[MACE-MPA-0 (machine-learned potential)] LuCuO2 in R-3m, ε_biax = +1% in the (10-10) plane: strain energy Es = 2.360 meV atom⁻¹, average of the two in-plane principal stresses (tension taken as positive) = 2.548 GPa
[GGA-PBEsol] ordered Ga0.5Al0.5N in Cm, +1.5% uniaxial strain parallel to [100]: strain energy Es = 2.154 meV atom⁻¹, uniaxial stress (tension positive) = 4.218 GPa
[GGA-PBEsol] β-TaNO in P21/c, ε_biax = -0.8% in the (010) plane: strain energy Es = 2.143 meV atom⁻¹, average of the two in-plane principal stresses (tension taken as positive) = -4.073 GPa
[PET-OMAD-S (machine-learned potential)] BaY2O4 in Fd-3m, +2.25% biaxial strain in the (110) plane, other dimensions held: strain energy Es = 11.83 meV atom⁻¹, average of the two in-plane principal stresses (tension taken as positive) = 4.888 GPa
[MACE-MPA-0 (machine-learned potential)] Zr3SiSe in Cmcm, +0.8% biaxial strain in the (001) plane: strain energy Es = 1.122 meV atom⁻¹, average of the two in-plane principal stresses (tension taken as positive) = 1.076 GPa
[CHGNet 0.3.0 (machine-learned potential)] diiron silicide (Fe2Si) in P-3m1, [0001], [11-20] shear strain component = +1.5%: strain energy Es = 0.191 meV atom⁻¹, shear stress component = 0.385 GPa
[PET-OMat-S (machine-learned potential)] GeSi8C in R3m, +1.5% biaxial strain in the (10-10) plane: strain energy Es = 4.917 meV atom⁻¹, average of the two in-plane principal stresses (tension taken as positive) = 2.814 GPa
[PET-OMAD-S (machine-learned potential)] Si3GeSn2 in I-4m2, +3% equibiaxial strain in (001), other strain components zero: strain energy Es = 18.39 meV atom⁻¹, average of the two in-plane principal stresses (tension taken as positive) = 3.690 GPa
[r²SCAN] YScIn2N4 in R3m, -1% uniaxial strain parallel to [0001]: strain energy Es = 1.397 meV atom⁻¹, uniaxial stress (tension positive) = -3.208 GPa
[SevenNet-0 (machine-learned potential)] CdBeSSe in Pmn21, ε_biax = +2.4% in the (001) plane: strain energy Es = 8.071 meV atom⁻¹, average of the two in-plane principal stresses (tension taken as positive) = 2.466 GPa
[GGA-PBEsol] LaYCu2S4 in P-3m1, ε_biax = +0.75% in the (11-20) plane: strain energy Es = 1.010 meV atom⁻¹, average of the two in-plane principal stresses (tension taken as positive) = 0.809 GPa
[PET-MAD-S 1.6 (machine-learned potential)] ordered Si0.5Ge0.5 in P63mc, ε_biax = +0.5% in the (10-10) plane: strain energy Es = 0.655 meV atom⁻¹, average of the two in-plane principal stresses (tension taken as positive) = 0.900 GPa
[GGA-PBEsol] B2NP in P-4m2, ε_biax = -1.5% in the (110) plane: strain energy Es = 6.819 meV atom⁻¹, average of the two in-plane principal stresses (tension taken as positive) = -8.623 GPa
[SevenNet-0 (machine-learned potential)] SrMg3SnN4 in Cm, +2.25% equibiaxial strain in (001), other strain components zero: strain energy Es = 9.751 meV atom⁻¹, average of the two in-plane principal stresses (tension taken as positive) = 4.457 GPa
[DFT-LDA] ScZnAlO4 in R3m, -3.6% uniaxial strain along [0001]: strain energy Es = 10.32 meV atom⁻¹, uniaxial stress (tension positive) = -8.502 GPa
[GGA-PBEsol] Hg2InAlI4 in P1, +1.5% biaxial strain in the (001) plane: strain energy Es = 1.140 meV atom⁻¹, average of the two in-plane principal stresses (tension taken as positive) = 0.340 GPa
[r²SCAN] silica (SiO2) in P21/c, -2.4% equibiaxial strain in (001), other strain components zero: strain energy Es = 1.134 meV atom⁻¹, average of the two in-plane principal stresses (tension taken as positive) = -1.038 GPa
[vdW-DF2] SnGeSi6 in Pm, +2.25% shear strain between [100] and [001]: strain energy Es = 1.514 meV atom⁻¹, shear stress component = 0.908 GPa
[GGA-PBEsol] Bi4O7 in P-1, ε_biax = +1.5% in the (100) plane: strain energy Es = 3.584 meV atom⁻¹, average of the two in-plane principal stresses (tension taken as positive) = 2.406 GPa
[DFT-LDA] magnesium sesquicarbide (Mg2C3) in C2/m, +1.2% uniaxial strain parallel to [001]: strain energy Es = 0.398 meV atom⁻¹, uniaxial stress (tension positive) = 1.001 GPa
[GGA-PBEsol] RbLiZnF6 in P312, +1.5% axial strain along [0001] at fixed cross-section: strain energy Es = 0.450 meV atom⁻¹, uniaxial stress (tension positive) = 0.560 GPa
[rMS-RPBEl] alpha-boron, -1.5% uniaxial strain parallel to [11-20]: strain energy Es = 2.454 meV atom⁻¹, uniaxial stress (tension positive) = -7.113 GPa
[rVV10] 2H-tin disulfide in P-3m1, [0001], [11-20] shear strain component = +0.75%: strain energy Es = 0.042 meV atom⁻¹, shear stress component = 0.076 GPa
[r²SCAN] Sc2InN3 in Immm, +1% uniaxial strain parallel to [100]: strain energy Es = 1.198 meV atom⁻¹, uniaxial stress (tension positive) = 3.503 GPa
[SG4] cubic perovskite CsYbCl3 in Pm-3m, +2.4% uniaxial strain parallel to [110] (remark: 4f levels left out): strain energy Es = 1.750 meV atom⁻¹, uniaxial stress (tension positive) = 0.823 GPa
[vdW-DF3-opt2] B4PAsSb2 in Amm2, ε_biax = -0.75% in the (010) plane: strain energy Es = 1.693 meV atom⁻¹, average of the two in-plane principal stresses (tension taken as positive) = -2.337 GPa
[r²SCAN] BaNiO2 in Cmcm, [001], [010] shear strain component = +1.2%: strain energy Es = 0.165 meV atom⁻¹, shear stress component = 0.276 GPa
[r²SCAN] ZnHgSeTe in P3m1, ε_biax = -3% in the (001) plane: strain energy Es = 14.76 meV atom⁻¹, average of the two in-plane principal stresses (tension taken as positive) = -2.798 GPa
[GGA-PBEsol] InBiO4 in Cmmm, ε_biax = +0.75% in the (001) plane: strain energy Es = 0.984 meV atom⁻¹, average of the two in-plane principal stresses (tension taken as positive) = 1.552 GPa
[LDA+SOC] MgSc2GeO6 in P-3m1, ε_biax = +1.6% in the (0001) plane: strain energy Es = 3.529 meV atom⁻¹, average of the two in-plane principal stresses (tension taken as positive) = 3.138 GPa
[r²SCAN] LaCu2BiO2Se2 in P4mm, +1.5% biaxial strain in the (100) plane: strain energy Es = 3.630 meV atom⁻¹, average of the two in-plane principal stresses (tension taken as positive) = 2.141 GPa
[mBEEF] half-Heusler TiPtGe in F-43m, ε_biax = +1.5% in the (110) plane: strain energy Es = 6.692 meV atom⁻¹, average of the two in-plane principal stresses (tension taken as positive) = 4.458 GPa